First-principles data

When the iridium(101̄1) surface in R3̄m (11.7 Å film) is calculated with LDA (remark: doubtful: it includes the strain energy of another functional's geometry), the surface energy is 2.96 J/m².
When the (100) surface of Au2Cu8Ge in C2/m (12.6 Å film) is calculated with HSE06 (remark: doubtful: it includes the strain energy of another functional's geometry), the surface energy is 1.08 J/m².
We ran HSE12 on the BaMn₂Bi₂(1 0 0) surface in I4/mmm (4.5 Å film) (remark: not the ground state; doubtful: it includes the strain energy of another functional's geometry) and found that its surface energy is 0.62 J/m².
We ran LDA on the full-Heusler TiCo₂Si(1 1 0) surface (8.0 Å film) (remark: doubtful: it includes the strain energy of another functional's geometry) and found that its surface energy is 2.17 J/m².